First-principles data

compound & system & method & length of the new Si-F bond in the product [Å] \\
\hline
Si(100)-(2×1), with one NH2 and one H on each dimer, and every NH2 on the same side of the row & etch step (*Si)2(*SiH)Si(NH2) + HF(g) → (*Si)2(*SiH)SiF + NH3(g) (HF replacing NH2), 1.18 nm² cell & r²SCAN+rVV10 & 1.63 \\
α-cristobalite SiO2(101) with 4.9 Si-H per nm² & etch step (*O)3SiH + HF(g) + H2O(g) → (*O)3SiF + H2(g) + H2O(g) (HF replacing H, with H2O as the proton's relay), 1.63 nm² cell & r²SCAN+rVV10 & 1.58 \\